Computed values

When Hf4NbMoC4N2 [C2] is calculated with PET-MAD-S 1.6 (machine-learned potential), the formation energy from the elements is -1.0 eV atom⁻¹.
When RbKAuAs [#40] is calculated with vdW-DF3-opt1 (remark: doubtful: it includes the strain energy of another functional's geometry), the formation energy from the elements is -0.5 eV atom⁻¹.
We ran r2SCAN meta-GGA on Cr2Rh3Zn [#123] and found that its formation energy from the elements is -0.2 eV atom⁻¹.
When Ga6AlN7 [#160] is calculated with SCAN (remark: doubtful: it includes the strain energy of another functional's geometry), the formation energy from the elements is -0.8 eV atom⁻¹.
When CdZn4Se2Te3 [Cm] is calculated with optB88-vdW (remark: doubtful: it includes the strain energy of another functional's geometry), the formation energy from the elements is -0.5 eV atom⁻¹.
When Hf2Ta2Se2TeS5 [Cm] is calculated with r²SCAN+rVV10, the formation energy from the elements is -1.3 eV atom⁻¹.
We ran r2SCAN meta-GGA on ordered Zn0.25Hg0.75Se [#8] and found that its formation energy from the elements is -0.4 eV atom⁻¹.
When Ca2Pt2Ge [#43] is calculated with r2SCAN meta-GGA, the formation energy from the elements is -1.0 eV atom⁻¹.
We ran AM05 on Hg3ZnSe2Te2 [#160] (remark: doubtful: it includes the strain energy of another functional's geometry) and found that its formation energy from the elements is -0.2 eV atom⁻¹.
When Zr5AgSn3 [#193] is calculated with r²SCAN+SOC (remark: doubtful: it includes the strain energy of another functional's geometry), the formation energy from the elements is -0.6 eV atom⁻¹.
We ran r²SCAN+D3(BJ) on zirconium molybdate [#164] and found that its formation energy from the elements is -2.6 eV atom⁻¹.
When Fe4Co5Al3 [#44] is calculated with PET-OMat-S (machine-learned potential), the formation energy from the elements is -0.3 eV atom⁻¹.
When Fe3PtNi4 [#65] is calculated with MACE-MPA-0 (machine-learned potential), the formation energy from the elements is -0.1 eV atom⁻¹.
We ran PET-MAD-S 1.6 (machine-learned potential) on TaW5 [#12] and found that its formation energy from the elements is 0.0 eV atom⁻¹.
We ran rev-vdW-DF2 on ZnWS4 [#15] and found that its formation energy from the elements is -0.5 eV atom⁻¹.
When TlCdBr3 [#62] is calculated with DFT (PBEsol), the formation energy from the elements is -1.0 eV atom⁻¹.